Computed values

[DFT-LDA] rock-salt PbSe (space group Fm-3m), neutral H interstitial, 32-atom cell, Se-rich (remark: doubtful: it includes the strain energy of another functional's geometry): formation energy = 0.95 eV
[DFT (PBEsol)] Sn3PbO4, neutral vacant Sn site (site 1 of 2) in a sheet, 32-site supercell (remark: doubtful): ionization energy = 5.29 eV
[PET-OMAD-S (machine-learned potential)] orthorhombic Ag5Cl3I2 (space group Immm): volume = 22.9 Å³ per atom
[PET-MAD-S 1.6+D3(BJ) (machine-learned potential)] rhombohedral In2SeS (space group R3m): formation energy = -0.71 eV per atom
[DFT-LDA] orthorhombic TaWMo2Se8 (space group Pmm2), neutral Mo self-interstitial, 24-site supercell (remark: doubtful): density of states within about 0.4 eV of the Fermi level = 0.486 states/eV per atom
[r2SCAN+D3(BJ)] orthorhombic Sn3ZnO4 (space group Pmm2), two-dimensional crystal, 3 ML (remark: doubtful): electron affinity = 2.79 eV
[DFT (PBEsol)] NiAs-type NiBi(10-10), film thickness 10.7 Å: work function = 4.20 eV
[PET-OMat-S (machine-learned potential)] trigonal In2GaTe3 (space group P-3m1), Sn substituting for Ga, 1-in-4 replacement: substitution energy = -0.17 eV
[SevenNet-l3i5 (machine-learned potential)] monoclinic In6P2SbAs3 (space group Pm): shear modulus (Hill average) = 22.99 GPa, Young's modulus (Hill average) = 59.33 GPa, highest zone-centre vibration of the computed cell = 305.0 cm⁻¹, energy of mixing from In3PAs2 and In3PSb2 in the Pmm2 structure = 3.690 meV/atom, Poisson's ratio (Hill average) = 0.290, Vickers hardness (empirical estimate) = 3.472 GPa
[DFT-LDA] trigonal MoWSe4 (space group P-3m1), As substituting for Se (site 2 of 4), 1-in-24 replacement (remark: doubtful: it includes the strain energy of another functional's geometry): substitution energy = 1.47 eV
[rev-vdW-DF2] orthorhombic WMoSi4(110) (space group Cmme), film thickness 3.9 Å: work function = 5.05 eV
[vdW-DF] InGaS2 (space group R3m), sheet, 1 layer: formation energy = -0.64 eV per atom